| Crystal | Case | Method | Remark | Result |
|---|---|---|---|---|
| the gas-phase reaction Ru(Me-amd)3 + H2O → Ru(OH)(Me-amd)2 + HMe-amd | Me-amd: N,N'-dimethylacetamidinato | transition-state theory on ωB97M-V//PBE0-D3(BJ) | not checked against measurements; the saddle lies below the separated products; the barrier from the reactants' complex may be much higher | lg(k′/s⁻¹) at 200 °C and 100 Pa coreactant partial pressure, pseudo-first-order -0.6; lg(k′/s⁻¹) at 300 °C and 100 Pa coreactant partial pressure, pseudo-first-order 0.8; lg(k′/s⁻¹) at 400 °C and 100 Pa coreactant partial pressure, pseudo-first-order 1.2 |
| SiO2/Si0.75Ge0.25(001) strained to Si | Si dangling bond (backed by two Si and one Ge, a model of the Pb1 centre) near the interface, 1.0 Å into the Si0.75Ge0.25 from interface 1, total charge 0, reaction: Si• + NH3 → Si-NH2 + H | r2SCAN+rVV10 | one path at one site in one model; the bonds that change differ from those named; the released atom ends up bonded, not free; not checked against measurements | activation barrier in the forward direction 1.69 eV |
| NH2* on ScSi(010) (Sc/Si termination, cell with c < a < b) | - | RPBE//rev-vdW-DF2 | the same calculation in rev-vdW-DF2 missed its lab check | ΔE_form (ref. NH3(g) and H2(g)) -1.01 eV |
| zinc-blende boron arsenide | Au-for-B substitution | HSE06 | - | spectral width of the emission at T = 300 K (h⁺ capture, initial q = -1) 0.21 eV |
| gas-phase dissociative ionization e⁻ + Ti(vinyl)(NMe2)3 → Ti(NMe2)3⁺ + C2H3 + 2 e⁻ | - | B2GP-PLYP-D3(BJ)//ωB97X-D3(BJ) | not checked against measurements | thermochemical threshold at 0 K 8.69 eV |
| isolated Pt adatom on the bare ZrN(100) surface | - | transition-state theory on r2SCAN+rVV10 | this method missed its lab check on barriers; the program warned about an electronic state | rate constant k_hop(25 °C) per path, easiest direction 6e+07 s⁻¹; rate constant k_hop(100 °C) per path, easiest direction 4.6e+08 s⁻¹; rate constant k_hop(250 °C) per path, easiest direction 4.6e+09 s⁻¹; rate constant k_hop(400 °C) per path, easiest direction 1.7e+10 s⁻¹ |
| Y,Ta-codoped polar orthorhombic HfO2 (Pca2₁) with 6.25% Y and 6.25% Ta on the cation sites | (001) film at -2% biaxial strain, one quasi-random Hf28Y2Ta2O64 cell, uniform polarization reversal through the tetragonal structure | r2SCAN+rVV10 | - | transition-state cell volume normalized per cation site 32.44 Å^3; theoretical band gap Eg (at the transition state) 4.34 eV |
| amorphous GeSe | one H2 molecule, at one cell's bottleneck, in a ring of 9 Ge and 4 Se atoms, centred 1.89 Å from the nearest atom of the undisturbed glass, closest contact H to Ge 2.56 Å, at the transition state | r2SCAN+rVV10 | a learned potential made the glass; a lower path may be missing | highest harmonic eigenfrequency of the guest with the glass immobilised 4250 cm^-1; harmonic wavenumber ν̃ of the 2nd highest guest mode in a rigid glass matrix 740 cm^-1; harmonic vibrational frequency of the guest's 3rd highest mode with the glass atoms frozen 350 cm^-1; 4th highest harmonic vibrational wavenumber of the guest in the rigid glass 290 cm^-1; 5th highest harmonic vibrational wavenumber of the guest in the rigid glass 120 cm^-1 |